Q: What does r2SCAN+rVV10 give for a loss peak (mostly the Si-H stretch of SiH bonded to three Si) in the infrared difference spectrum (after less before, reacting groups only, field normal to the surface, 20 cm-1 line width) of the step Ge2H6(g) → GeH3* + GeH3* (at two bonded surface atoms (bare Ge and bare Ge)) on Si(110) slab with H atoms on the remaining surface sites (supercell cross-section 1.3 nm²) (remark: not checked against measurements; the product may have lower forms)?
A: The infrared (IR) absorption intensity lost per simulation cell, as for one line of the same height is 18 km/mol.

Task: estimate the r2SCAN+rVV10 result for a loss peak (mostly the O-H stretch of weakly hydrogen-bonded OH bonded to Si; the higher in wavenumber of 2 such) in the infrared difference spectrum (after less before, reacting groups only, field normal to the surface, 20 cm-1 line width) of the step O-HfI3* + NH3 → O-HfI2(NH2)* + HI (earlier: HfI4 binds at O-H and loses I as HI) on α-cristobalite SiO2(101) slab bearing 4.9 single silanols (≡Si-OH) per square nanometer of surface (supercell cross-section 1.6 nm²) (remark: not checked against measurements; the product may have lower forms).
Answer: infrared (IR) absorption intensity lost per simulation cell, as for one line of the same height 2.4 km/mol

Task: estimate the r2SCAN+rVV10 result for a loss peak (mostly the rock of CH3 bonded to C) in the infrared difference spectrum (after less before, reacting groups only, field normal to the surface, 20 cm-1 line width) of the step ZnEt* → Zn* + Et* (earlier: ZnEt2 dissociates at its bond to Et) on bare Ru(0001) (1.0 nm² cell) (remark: not checked against measurements; the product may have lower forms).
Answer: infrared (IR) absorption intensity lost per simulation cell, as for one line of the same height 38 km/mol

Q: What does r2SCAN+rVV10 give for a loss peak (mostly the O-H stretch of hydrogen-bonded OH bonded to two Hf) in the infrared difference spectrum (after less before, reacting groups only, field normal to the surface, 20 cm-1 line width) of the step O-H* + MoO2Cl2 → O-MoO2Cl* + HCl on OH-terminated monoclinic HfO2(001) (7.6 bridging OH nm⁻²) (supercell cross-section 1.1 nm²) (remark: not checked against measurements; the product may have lower forms)?
A: The infrared (IR) absorption intensity lost per simulation cell, as for one line of the same height is 11 km/mol.